## ordered Sc₀.₂₅In₀.₅Al₀.₂₅N (#166), +2.4% (0001) biaxial strain
PET-OMat-S (machine-learned potential) results
energy relative to the unstrained cell: 16.54 meV/atom
mean in-plane stress, positive in tension: 9.266 GPa

## Mg4Zn3In (P4/mmm)
vdW-DF-C09 results
volume: 18.5 Å³/atom